HSE06 with spin-orbit coupling run on BaGa₂As₂ (barium gallium arsenide) (space group No. 14) finished: minimum direct gap minus fundamental gap from HSE06 with spin-orbit coupling = 0.15 eV, decrease in the HSE06 bandgap on including SOC = 0.01 eV
HSE06 with spin-orbit coupling run on CuPt-ordered AlGaAs₂ finished: minimum direct gap minus fundamental gap from HSE06 with spin-orbit coupling = 0.00 eV, decrease in the HSE06 bandgap on including SOC = 0.11 eV
HSE06 with spin-orbit coupling run on PbTeSe₃ (space group No. 62) finished: minimum direct gap minus fundamental gap from HSE06 with spin-orbit coupling = 0.24 eV, decrease in the HSE06 bandgap on including SOC = 0.10 eV
HSE06 with spin-orbit coupling run on ZnIn₂SnAs₄ (zinc indium tin arsenide) (space group No. 121) finished: minimum direct gap minus fundamental gap from HSE06 with spin-orbit coupling = 0.00 eV, decrease in the HSE06 bandgap on including SOC = 0.12 eV
HSE06 with spin-orbit coupling run on PbPt₂O₆ (lead platinum oxide) (space group No. 162) finished: minimum direct gap minus fundamental gap from HSE06 with spin-orbit coupling = 0.14 eV, decrease in the HSE06 bandgap on including SOC = -0.09 eV
HSE06 with spin-orbit coupling run on chalcopyrite AgGaSe2 (space group I-42d) finished: minimum direct gap minus fundamental gap from HSE06 with spin-orbit coupling = 0.00 eV, decrease in the HSE06 bandgap on including SOC = 0.06 eV
HSE06 with spin-orbit coupling run on Pb₃CdSe₄ (lead cadmium selenide) (space group No. 166) finished: minimum direct gap minus fundamental gap from HSE06 with spin-orbit coupling = 0.00 eV, decrease in the HSE06 bandgap on including SOC = 0.44 eV
HSE06 with spin-orbit coupling run on Bi₂TeS₅ (space group No. 55) finished: minimum direct gap minus fundamental gap from HSE06 with spin-orbit coupling = 0.50 eV, decrease in the HSE06 bandgap on including SOC = 0.17 eV
HSE06 with spin-orbit coupling run on silver aluminum disulfide (AgAlS₂) (space group No. 156) finished: minimum direct gap minus fundamental gap from HSE06 with spin-orbit coupling = 0.07 eV, decrease in the HSE06 bandgap on including SOC = 0.01 eV
HSE06 with spin-orbit coupling run on YAgTe₂ (yttrium silver telluride) (space group No. 166) finished: minimum direct gap minus fundamental gap from HSE06 with spin-orbit coupling = 0.92 eV, decrease in the HSE06 bandgap on including SOC = 0.28 eV
HSE06 with spin-orbit coupling run on Ag₂GeTe₂Se (space group No. 36) finished: minimum direct gap minus fundamental gap from HSE06 with spin-orbit coupling = 0.02 eV, decrease in the HSE06 bandgap on including SOC = 0.07 eV
HSE06 with spin-orbit coupling run on CdMgSi₂P₄ (space group No. 121) finished: minimum direct gap minus fundamental gap from HSE06 with spin-orbit coupling = 0.02 eV, decrease in the HSE06 bandgap on including SOC = 0.00 eV
HSE06 with spin-orbit coupling run on Na₂PbIn₂O₆ (sodium lead indium oxide) (space group No. 12) finished: minimum direct gap minus fundamental gap from HSE06 with spin-orbit coupling = 0.12 eV, decrease in the HSE06 bandgap on including SOC = -0.02 eV